When the reaction O-H* + Ru(tmm)(CO)3 → O-Ru(CO)3(tmm·H)* (Ru(tmm)(CO)3 = tricarbonyl(trimethylenemethane)ruthenium) at a full inhibitor layer of 1,2,4-triazole (bound by triazole + OH* → C2H2N3* + H2O; 3.4 per nm²), less one molecule per cell, on a-SiO$_2$ with a surface OH coverage of 4.1 per nm² (1.45 nm² cell) is calculated with r²SCAN+rVV10 (remark: one patch of a glass that a learned potential made; the slab has a lower form), the Bader charge on the reacting O atom in the transition state is -1.53 e, the Bader charge on the reacting H atom in the transition state is 0.31 e, the Bader charge on the reacting Ru atom in the transition state is 0.96 e and the Bader charge on the reacting C atom in the transition state is -0.22 e.

When the reaction [C2H3O2]* + Hf(NEtMe)4 → NEtMe* + [C2H3O2]Hf(NEtMe)3* (Hf(NEtMe)4 = tetrakis(ethylmethylamido)hafnium) at a full inhibitor layer of acetic acid (bound by AcOH + OH* → C2H3O2* + H2O; 6.7 per nm²), less one molecule per cell, on a-HfO$_2$ with a surface OH coverage of 6.7 per nm² (1.19 nm² cell) is calculated with r²SCAN+rVV10 (remark: an unconfirmed saddle; one patch of a glass that a learned potential made), the Bader charge on the reacting O atom in the transition state is -1.33 e and the Bader charge on the reacting N atom in the transition state is -1.19 e.

We ran r²SCAN+rVV10 on the reaction [C2H3O2]* + Ru(tmm)(CO)3 → [C2H3O2]Ru(tmm)(CO)2* + CO (Ru(tmm)(CO)3 = tricarbonyl(trimethylenemethane)ruthenium) at a full inhibitor layer of acetic acid (bound by AcOH + OH* → C2H3O2* + H2O; 5.4 per nm²) on a-Al$_2$O$_3$ with a surface OH coverage of 7.2 per nm² (1.11 nm² cell) (remark: an unconfirmed saddle; one patch of a glass that a learned potential made; the reference layer relaxed to a lower form; the slab has a lower form) and found that its Bader charge on the reacting O atom in the transition state is -1.25 e, its Bader charge on the reacting Ru atom in the transition state is 0.89 e and its Bader charge on the reacting C atom in the transition state is 1.16 e.